DFT results

| Formula | Space group | Case | Theory | Remark | Result |
|---|---|---|---|---|---|
| ordered TaS0.5Se1.5 | Pm, no. 6 | freestanding sheet, 1 layer thick | PBE+D3(BJ) | doubtful | work function 5.53 eV |
| Y2Ni2Ge | Immm | (100) surface, 8.2 Å film | DFT (PBEsol) | - | work function 3.56 eV |
| Hg6S2Se3Te | P3m1 | - | PBE+D3(BJ) | - | calculated gap between filled and empty levels 0.000 eV |
| ordered Sc0.4In0.4Al0.2N | C2/m, no. 12 | neutral v_In defect, supercell size: 30 atoms, reference: pure elements | DFT (PBEsol) | doubtful | formation energy 4.37 eV |